Within HSE06-D3(BJ)//r2SCAN+rVV10, the reaction O-H* + O-Sn(OMe)3* → (O)2Sn(OMe)2* + MeOH (later ligand exchange; following O-H* + Sn(OMe)4 → O-Sn(OMe)3* + MeOH; the grafted Sn is bonded to one O and one OH of the surface) on amorphous SiO2 with 4.1 OH per nm² (1.45 nm² cell) (remark: one patch of a glass that a learned potential made) is found to have a theoretical gap of the thin slab with its surface states (before the step) of 5.63 eV, a highest occupied level of the slab (before the step, relative to vacuum) of -7.70 eV, a lowest unoccupied level of the slab (before the step, relative to vacuum) of -2.07 eV, a theoretical gap of the thin slab with its surface states (at the transition state) of 5.51 eV, a theoretical gap of the thin slab with its surface states (after the step, with any gaseous product gone) of 5.69 eV and a highest occupied level of the slab (after the step, with any gaseous product gone, relative to vacuum) of -8.13 eV. The etch step (*Si)SiF3 → *SiF + SiF2(g) (SiF2 leaving; once the site has reacted with 2 HF) on Si(110), with one H on each top Si atom (1.25 nm² cell) was studied in HSE06-D3(BJ)//r2SCAN+rVV10 (remark: its k-points omit Γ, so the gap may be too wide), where its theoretical gap of the thin slab with its surface states (before the step) equals 2.50 eV, its highest occupied level of the slab (before the step, relative to vacuum) equals -5.80 eV, its lowest unoccupied level of the slab (before the step, relative to vacuum) equals -3.30 eV and its theoretical gap of the thin slab with its surface states (at the transition state) equals 2.13 eV.